First-principles data

At the r²SCAN+rVV10 level, Sc5SbSe4 [Immm, orthorhombic] shows a formation energy from the elements of -1.68 eV per atom. At the r²SCAN level, Hf4CN3 [R-3m, rhombohedral] shows a formation energy from the elements of -1.75 eV per atom.